Calculated properties

## C16H13ClFN3O2S (P-1)
r2SCAN+rVV10 results
electric field gradient Vzz at S: 4.04 ×10²¹ V/m²
sulfur electric field gradient (EFG) asymmetry parameter: 0.16
magnitude of the S quadrupole coupling constant: 6.78 MHz
highest nuclear quadrupole resonance frequency of sulfur: 3.40 MHz
electric field gradient Vzz at Cl: 38.1 ×10²¹ V/m²
chlorine electric field gradient (EFG) asymmetry parameter: 0.04

## La3CoGa5 (P-62m)
DFT (r2SCAN) results
electric field gradient Vzz at La: 7.51 ×10²¹ V/m²
lanthanum electric field gradient (EFG) asymmetry parameter: 0.47
magnitude of the La quadrupole coupling constant: 37.4 MHz
highest nuclear quadrupole resonance frequency of lanthanum: 7.83 MHz
electric field gradient Vzz at Co: 1.88 ×10²¹ V/m²
cobalt electric field gradient (EFG) asymmetry parameter: 0.00

## SrGdAgSe2S (Cmcm)
r2SCAN+rVV10 results
electric field gradient Vzz at Ag: 1.67 ×10²¹ V/m²
silver electric field gradient (EFG) asymmetry parameter: 0.36
electric field gradient Vzz at Sr: -1.89 ×10²¹ V/m²
strontium electric field gradient (EFG) asymmetry parameter: 0.32
magnitude of the Sr quadrupole coupling constant: 13.9 MHz
highest nuclear quadrupole resonance frequency of strontium: 2.30 MHz

## Mn3Ga2Al2 (C2/m)
DFT (r2SCAN) results
electric field gradient Vzz at Ga: 4.74 ×10²¹ V/m²
gallium electric field gradient (EFG) asymmetry parameter: 0.70
magnitude of the Ga quadrupole coupling constant: 19.6 MHz
highest nuclear quadrupole resonance frequency of gallium: 10.6 MHz
electric field gradient Vzz at Al: 0.62 ×10²¹ V/m²
aluminum electric field gradient (EFG) asymmetry parameter: 0.14

## RbAuSeS2 (C2/c)
r2SCAN+rVV10 results
electric field gradient Vzz at Rb: 2.50 ×10²¹ V/m²
rubidium electric field gradient (EFG) asymmetry parameter: 0.40
magnitude of the Rb quadrupole coupling constant: 8.05 MHz
highest nuclear quadrupole resonance frequency of rubidium: 4.13 MHz
electric field gradient Vzz at Se: -65.2 ×10²¹ V/m²
selenium electric field gradient (EFG) asymmetry parameter: 0.34

## La6RhCl11 (C2/m)
r2SCAN+rVV10 results
electric field gradient Vzz at Rh: 41.4 ×10²¹ V/m²
rhodium electric field gradient (EFG) asymmetry parameter: 0.09

## Sc3SnS6 (R-3)
DFT (r2SCAN) results
electric field gradient Vzz at Sc: 2.26 ×10²¹ V/m²
scandium electric field gradient (EFG) asymmetry parameter: 0.52
magnitude of the Sc quadrupole coupling constant: 12.0 MHz
highest nuclear quadrupole resonance frequency of scandium: 2.50 MHz

## KCu(CO3)F (Pmc21)
r2SCAN+U results
electric field gradient Vzz at K: -1.95 ×10²¹ V/m²
potassium electric field gradient (EFG) asymmetry parameter: 0.66
magnitude of the K quadrupole coupling constant: 2.85 MHz
highest nuclear quadrupole resonance frequency of potassium: 1.52 MHz
electric field gradient Vzz at Cu: -16.4 ×10²¹ V/m²
copper electric field gradient (EFG) asymmetry parameter: 0.33

## Hf2ZrPdCu2Al3 (Amm2)
DFT (r2SCAN) results
electric field gradient Vzz at Cu: -3.56 ×10²¹ V/m²
copper electric field gradient (EFG) asymmetry parameter: 0.19
magnitude of the Cu quadrupole coupling constant: 18.9 MHz
highest nuclear quadrupole resonance frequency of copper: 9.53 MHz

## LaYTe6 (Amm2)
r2SCAN+rVV10 results
electric field gradient Vzz at La: 1.65 ×10²¹ V/m²
lanthanum electric field gradient (EFG) asymmetry parameter: 0.05
magnitude of the La quadrupole coupling constant: 8.22 MHz
highest nuclear quadrupole resonance frequency of lanthanum: 1.76 MHz
electric field gradient Vzz at Y: -0.24 ×10²¹ V/m²
yttrium electric field gradient (EFG) asymmetry parameter: 0.59

## AgPaI6 (C2/m)
r2SCAN+rVV10 results
electric field gradient Vzz at Ag: 6.08 ×10²¹ V/m²
silver electric field gradient (EFG) asymmetry parameter: 0.02
electric field gradient Vzz at Pa: 7.43 ×10²¹ V/m²
protactinium electric field gradient (EFG) asymmetry parameter: 0.28

## Cd(NH3)2Br2 (C2/m)
r2SCAN+rVV10 results
electric field gradient Vzz at Br: -11.2 ×10²¹ V/m²
bromine electric field gradient (EFG) asymmetry parameter: 0.23
magnitude of the Br quadrupole coupling constant: 83.5 MHz
highest nuclear quadrupole resonance frequency of bromine: 42.1 MHz